Computed values

| Formula | Space group | Case | observed | Functional | Calculated bandgap energy [eV] |
|---|---|---|---|---|---|
| rhombohedral Sb | No. 166 | (0001) in-plane biaxial strain of +1% | unstrained Sb (amorphous): band gap = 0.1 eV | DFT (PBE) | 0.00 |